compound & space group & method & remark & result \\
\hline
Na3LiZr2O6 & C2/m, No. 12 & r²SCAN & - & calculated minimum direct band gap 5.02 eV \\
Ba2HfNbN4 & P4mm, No. 99 & r²SCAN & - & net magnetization 0.00 μ_B/atom \\
Zr2CuAl3 & Cm, No. 8 & r²SCAN & - & average Bader charge of Zr 1.24 e; average Bader charge of Cu -1.85 e; average Bader charge of Al -0.21 e \\
Ca2MgNi4As3 & P-4m2, No. 115 & r²SCAN & - & ρ × λ (worst axis) 16.3 ×10⁻¹⁶ Ω m² \\
La5Pb3I & P63/mcm, No. 193 & r²SCAN & metallic, and in good metals electrons carry most of the heat & K/G 1.73; longitudinal wave velocity 3.34 km s⁻¹; shear wave velocity 1.91 km s⁻¹; average speed of sound 2.12 km s⁻¹; Debye temp. 196 K; amorphous limit of the lattice thermal conductivity 0.38 W/(m K) \\
CrRuRh2 & Pmm2 & r²SCAN & - & mean Cr Bader volume 9.9 Å3; mean Ru Bader volume 14.0 Å3; mean Rh Bader volume 15.0 Å3 \\
RbAgBiF5 & C2/c, No. 15 & r²SCAN & - & zz component of the Rb electric-field-gradient tensor in its principal axis system -4.76 ×10²¹ V/m²; η of the EFG at Rb 0.27; magnitude of CQ(Rb) 15.4 MHz; frequency of the uppermost Rb NQR line 7.77 MHz; zz component of the Ag electric-field-gradient tensor in its principal axis system 7.84 ×10²¹ V/m²; η of the EFG at Ag 0.20 \\
CuCo5S8 & F-43m, No. 216 & r²SCAN & - & atomic volume 15.0 Å³ per atom \\
UTc2Cu & P4/mmm, No. 123 & r²SCAN & - & Im ε_inter at ħω = 0.5 eV 54; Im ε_inter at ħω = 0.75 eV 70; Im ε_inter at ħω = 1 eV 62; Im ε_inter at ħω = 1.25 eV 48; Im ε_inter at ħω = 1.5 eV 47; Im ε_inter at ħω = 2 eV 34 \\
YScTi2Ge2 & P4mm, No. 99 & r²SCAN & - & atomic volume 19.9 Å³ per atom \\
RbGe2Cl5 & Cmcm, No. 63 & r2SCAN+rVV10 & - & calculated bandgap energy 2.33 eV \\
Tb2Nb3Ge4 & Pnma, No. 62 & r²SCAN & - & dNN(Ge–Ge) 2.61 Å; nearest-neighbour bond length d(Nb–Ge) 2.63 Å; nearest-neighbour bond length d(Tb–Ge) 2.86 Å \\